tungstenite (tungsten disulphide) [P6$_{3}$/mmc], Mn$_{i}$ center, chemical potentials referenced to the elemental phases / rev-vdW-DF2 with HSE06 band edges (remark: a lower state may be missing; not checked against measurements) / midgap formation energy: 2.21 eV / favored charge state for the Fermi level at the gap center: 1 e
zirconium dioxide [P4$_{2}$/nmc], Mo$_{Zr}$ center, chemical potentials referenced to the elemental phases / rev-vdW-DF2 with HSE06 band edges (remark: not checked against measurements) / midgap formation energy: 5.22 eV / favored charge state for the Fermi level at the gap center: 2 e
zinc(II) selenide, Au$_{Zn}$ center, chemical potentials referenced to the elemental phases / HSE06 (remark: not checked against measurements) / midgap formation energy: 2.42 eV / favored charge state for the Fermi level at the gap center: -1 e / defect formation energy of the +1 charge state for E$_{F}$ at the valence band edge: 2.66 eV / defect formation energy of the 0 charge state for E$_{F}$ at the valence band edge: 2.83 eV / defect formation energy of the -1 charge state for E$_{F}$ at the valence band edge: 3.63 eV
α-aluminum oxide [R$\bar{3}$c], Cd$_{Al}$ center, chemical potentials referenced to the elemental phases / rev-vdW-DF2 with HSE06 band edges (remark: not checked against measurements) / midgap formation energy: 6.41 eV / favored charge state for the Fermi level at the gap center: -1 e
rutile (titania), Al$_{Ti}$ center, chemical potentials referenced to the elemental phases / HSE06 (remark: a hybrid suits this metal reservoir poorly; not checked against measurements) / midgap formation energy: 1.79 eV / favored charge state for the Fermi level at the gap center: -1 e / defect formation energy of the -1 charge state for E$_{F}$ at the valence band edge: 3.49 eV
gallium(III) nitride, B$_{i}$ center, chemical potentials referenced to the elemental phases / rev-vdW-DF2 with HSE06 band edges (remark: a lower state may be missing; an unsure finite-size correction; not checked against measurements) / midgap formation energy: 3.29 eV / favored charge state for the Fermi level at the gap center: 3 e
2H-WSe2 [P63/mmc], interstitial Mn, with the pure elements as reservoirs / rev-vdW-DF2 with HSE06 band edges (remark: a lower state may be missing; not checked against measurements) / midgap formation energy: 2.47 eV / favored charge state for the Fermi level at the gap center: 1 e
HZO [Cmmm], As$_{Hf}$ center, chemical potentials referenced to the elemental phases / rev-vdW-DF2 with HSE06 band edges (remark: not checked against measurements) / midgap formation energy: 7.68 eV / favored charge state for the Fermi level at the gap center: -1 e
sinoite (disilicon dinitride oxide), Y$_{Si}$ center, chemical potentials referenced to the elemental phases / rev-vdW-DF2 with HSE06 band edges (remark: not converged with the cell's size; not checked against measurements) / midgap formation energy: 1.01 eV / favored charge state for the Fermi level at the gap center: -1 e
alpha-beryllia, Mo$_{i}$ center, chemical potentials referenced to the elemental phases / r2SCAN with HSE06 band edges (remark: a lower state may be missing; not checked against measurements) / midgap formation energy: 12.94 eV / favored charge state for the Fermi level at the gap center: 1 e
ferroelectric lithium tantalate, Sn$_{Ta}$ center, chemical potentials referenced to the elemental phases / rev-vdW-DF2 with HSE06 band edges (remark: not checked against measurements) / midgap formation energy: 5.29 eV / favored charge state for the Fermi level at the gap center: -1 e
HfO2 [Pca21], Sr on Hf's site, with the pure elements as reservoirs / rev-vdW-DF2 with HSE06 band edges (remark: not checked against measurements) / midgap formation energy: 3.62 eV / favored charge state for the Fermi level at the gap center: -2 e
β-gallium(III) oxide [C2/m], F$_{O}$ center, 4i Wyckoff site, 3 Ga neighbours, mean distance 1.91 Å, chemical potentials set to the elemental phases / HSE06 (remark: not checked against measurements) / midgap formation energy: -1.47 eV / favored charge state for the Fermi level at the gap center: 1 e / defect formation energy of the +1 charge state for E$_{F}$ at the valence band edge: -3.58 eV
aluminum arsenide, In$_{Al}$ center, chemical potentials referenced to the elemental phases / rev-vdW-DF2 with HSE06 band edges (remark: not checked against measurements) / midgap formation energy: 0.81 eV / favored charge state for the Fermi level at the gap center: 0.00 e
AlIn$_{3}$As$_{4}$ [P$\bar{4}$3m], Cr$_{Al}$ center, ordered alloy, chemical potentials referenced to the elemental phases / r2SCAN+rVV10 with HSE06 band edges (remark: not checked against measurements) / midgap formation energy: 1.80 eV / favored charge state for the Fermi level at the gap center: 0.00 e
C [Fd-3m], interstitial Cu, with the pure elements as reservoirs / HSE06 (remark: a lower state may be missing; not checked against measurements) / midgap formation energy: 17.09 eV / favored charge state for the Fermi level at the gap center: 1 e / defect formation energy of the +1 charge state for E$_{F}$ at the valence band edge: 14.44 eV / defect formation energy of the 0 charge state for E$_{F}$ at the valence band edge: 17.72 eV / defect formation energy of the -2 charge state for E$_{F}$ at the valence band edge: 26.33 eV
B-tantala, Fe$_{i}$ center, chemical potentials referenced to the elemental phases / HSE06 (remark: a lower state may be missing; a hybrid suits this metal reservoir poorly; not checked against measurements) / midgap formation energy: -2.09 eV / favored charge state for the Fermi level at the gap center: 3 e / defect formation energy of the +3 charge state for E$_{F}$ at the valence band edge: -9.23 eV / defect formation energy of the +2 charge state for E$_{F}$ at the valence band edge: -6.64 eV / defect formation energy of the +1 charge state for E$_{F}$ at the valence band edge: -2.43 eV / defect formation energy of the 0 charge state for E$_{F}$ at the valence band edge: 2.06 eV
YAl3N4 [Cm], Ti on Al's site, an ordered alloy, on the 2a site with 4 N neighbours at a mean 1.95 Å, with the pure elements as reservoirs / HSE06 (remark: a hybrid suits this metal reservoir poorly; not checked against measurements) / midgap formation energy: -0.94 eV / favored charge state for the Fermi level at the gap center: 1 e / defect formation energy of the +1 charge state for E$_{F}$ at the valence band edge: -2.81 eV / defect formation energy of the 0 charge state for E$_{F}$ at the valence band edge: 0.15 eV
In4AsP3 [P-43m], Si on P's site, an ordered alloy, with the pure elements as reservoirs / rev-vdW-DF2 with HSE06 band edges (remark: not checked against measurements) / midgap formation energy: 1.53 eV / favored charge state for the Fermi level at the gap center: -1 e
2H-molybdenum diselenide, Sn$_{Mo}$ center, chemical potentials referenced to the elemental phases / rev-vdW-DF2 with HSE06 band edges (remark: not checked against measurements) / midgap formation energy: 4.02 eV / favored charge state for the Fermi level at the gap center: -1 e
3C-silicon carbide, Hf$_{C}$ center, chemical potentials referenced to the elemental phases / HSE06 (remark: a hybrid suits this metal reservoir poorly; not checked against measurements) / midgap formation energy: 8.28 eV / favored charge state for the Fermi level at the gap center: 2 e / defect formation energy of the +4 charge state for E$_{F}$ at the valence band edge: 5.77 eV / defect formation energy of the +3 charge state for E$_{F}$ at the valence band edge: 5.82 eV / defect formation energy of the +2 charge state for E$_{F}$ at the valence band edge: 6.05 eV / defect formation energy of the +1 charge state for E$_{F}$ at the valence band edge: 7.61 eV
Al$_{7}$InN$_{8}$ [Cm], Ru$_{i}$ center, ordered alloy, chemical potentials referenced to the elemental phases / rev-vdW-DF2 with HSE06 band edges (remark: a lower state may be missing; an unsure finite-size correction; not converged with the cell's size; not checked against measurements) / midgap formation energy: 6.21 eV / favored charge state for the Fermi level at the gap center: 2 e
2H-molybdenum disulphide [P6$_{3}$/mmc], Gd$_{Mo}$ center, chemical potentials referenced to the elemental phases / rev-vdW-DF2 with HSE06 band edges (remark: not converged with the cell's size; the guest's 4f shell is frozen; not checked against measurements) / midgap formation energy: 0.58 eV / favored charge state for the Fermi level at the gap center: -1 e
Pb2ZrTiO6 [R3m], Ce on Pb's site, on the 3a site with 9 O neighbours at a mean 2.77 Å, with the pure elements as reservoirs / HSE06 (remark: a hybrid suits this metal reservoir poorly; not checked against measurements) / midgap formation energy: -6.76 eV / favored charge state for the Fermi level at the gap center: 1 e / defect formation energy of the +2 charge state for E$_{F}$ at the valence band edge: -9.82 eV / defect formation energy of the +1 charge state for E$_{F}$ at the valence band edge: -8.72 eV / defect formation energy of the 0 charge state for E$_{F}$ at the valence band edge: -5.52 eV
alpha-stannous oxide [P4/nmm], Cl$_{O}$ center, chemical potentials referenced to the elemental phases / r2SCAN+rVV10 with HSE06 band edges (remark: an unsure finite-size correction; not converged with the cell's size; not checked against measurements) / midgap formation energy: 3.36 eV / favored charge state for the Fermi level at the gap center: 1 e
alpha-germanium monoselenide, P$_{Ge}$ center, chemical potentials referenced to the elemental phases / HSE06 (remark: not checked against measurements) / midgap formation energy: 1.09 eV / favored charge state for the Fermi level at the gap center: 1 e / defect formation energy of the +1 charge state for E$_{F}$ at the valence band edge: 0.41 eV / defect formation energy of the -1 charge state for E$_{F}$ at the valence band edge: 2.19 eV
monoclinic arsenic selenide [P2$_{1}$/c], C$_{Se}$ center, 4e site, 2 × As at avg. 2.41 Å, all Δμ = 0 vs. the pure elements / r2SCAN+rVV10 with HSE06 band edges (remark: a lower state may be missing; not checked against measurements) / midgap formation energy: 3.09 eV / favored charge state for the Fermi level at the gap center: 0.00 e
cuprite copper(I) oxide, Li$_{i}$ center, chemical potentials referenced to the elemental phases / r2SCAN with HSE06 band edges (remark: a lower state may be missing; not checked against measurements) / midgap formation energy: -0.46 eV / favored charge state for the Fermi level at the gap center: 1 e
germanium, Ga$_{Ge}$ center, chemical potentials referenced to the elemental phases / rev-vdW-DF2 with HSE06 band edges (remark: an unsure finite-size correction; not checked against measurements) / midgap formation energy: -0.13 eV / favored charge state for the Fermi level at the gap center: -1 e
GeSi$_{3}$ [P$\bar{4}$m2], Se$_{Ge}$ center, ordered alloy, chemical potentials referenced to the elemental phases / r2SCAN with HSE06 band edges (remark: not checked against measurements) / midgap formation energy: 1.25 eV / favored charge state for the Fermi level at the gap center: 1 e
alpha-quartz SiO2 [P3221], interstitial Li, with the pure elements as reservoirs / rev-vdW-DF2 with HSE06 band edges (remark: a lower state may be missing; not checked against measurements) / midgap formation energy: -1.86 eV / favored charge state for the Fermi level at the gap center: 1 e
wurtzite cadmium sulphide, Ge$_{S}$ center, growth conditions chosen to minimise the dopant's formation energy, chemical potentials of 0 eV (Ge) and -1.57 eV (S) referenced to the elements / r2SCAN+rVV10 with HSE06 band edges (remark: not checked against measurements) / midgap formation energy: 2.54 eV